formula, space group, system, theory, change in total supercell magnetisation on introducing a vacancy [μ_B]
Ag2Ca3P4Sn2, P-3m1, point defect V_Ag (q = 0), r²SCAN+rVV10, 0.00
Fe4Al3, I4/mmm, neutral Fe vacancy, r2SCAN, 2.07
CaNPb, P4/nmm, point defect V_N (q = 0), r²SCAN+rVV10, 0.00
Hf4Sc18Zn41, P1, point defect V_Hf (q = 0), r2SCAN, 0.00
Ca3O4V, I4/mmm, point defect Vac_V (q = 0), r²SCAN+U, 1
Al16Li16Se39Zn8, P1, point defect V_Zn (q = 0), r²SCAN+rVV10, 0.00
Hf3MnN5Sc, Cm, point defect V_N (q = 0), r2SCAN, 0.92
Mn3VN4, Pm-3m, neutral N vacancy, r2SCAN, 0.11
CaRh2Si2, I4/mmm, point defect V_Ca (q = 0), r2SCAN, 0.00
Hf2Li4N5Sc, P21/m, point defect V_N (q = 0), r2SCAN, 0.00
FeV3N4, Cm, neutral N vacancy, r2SCAN, 0.77
Ga8HfPt8Ta7, F-43m, point defect V_Ga (q = 0), r2SCAN, 0.00
N11Si6Y3, P4bm, point defect V_N (q = 0), r2SCAN, 1
O3TlY, Ibca, point defect V_O (q = 0), HSE06, 0.00
Fe4Ni5Pt3, Cmm2, point defect V_Fe (q = 0), r2SCAN, -2.62
Sr4LaSbTe2Se2, R3m, neutral Se vacancy, r²SCAN+rVV10, 0.00